DFT results

(0001)-oriented α-Al2O3 with a hydroxylated surface (15.3 bridging OH sites/nm²), band of the bend of CH bonded to two C (mixed with the C-C stretch of CH bonded to two C; antisymmetric deformation of CH3 bonded to C; the highest in wavenumber of 7 such; one mode per cell) at the reacting site after the step O-H* + Hf(MeCp)2Me(OMe) → O-Hf(MeCp)2(OMe)* + CH4, computational cell 1.4 nm² in area
functional: r2SCAN+rVV10
remark: the product may have lower forms
participation of the named motion in the band: 50 %

SiHI2 adsorbed on Co/Si-terminated CoSi(100) precovered with 20.5 Co per nm², 1.17 nm² cell
functional: rev-vdW-DF2
remark: an adsorbed state may be short-lived
net charge of the adsorbed species by Bader analysis: -0.03 e
ΔΦ (after minus before adsorption): 0.03 eV
harmonic ν_max of the adsorbate: 1642 cm^-1

monolayer boron phosphide on a polar monolayer of α-In2Se3-type Ga2S3, 2×2 on √3×√3 cells, rotated by 30°, the polar layer strained to fit, the polar layer's dipole towards boron phosphide, which lies on its fourfold side
functional: rev-vdW-DF2 with spin-orbit coupling
remark: not checked against measurements
valence band offset (boron phosphide's edge minus the polar layer's): 0.373 eV
valence band edge of boron phosphide relative to the vacuum below the polar layer: -6.717 eV
conduction band offset (boron phosphide's edge minus the polar layer's): -0.148 eV
conduction band edge of boron phosphide relative to the vacuum below the polar layer: -5.808 eV

[Ba(OH)2(H2O)6] in water, distorted square antiprismatic, singlet
functional: ωB97M-V/SMD//B3LYP-D4 with no outer waters
WBO(Ba–OH): 0.04
WBI(Ba–OH₂): 0.04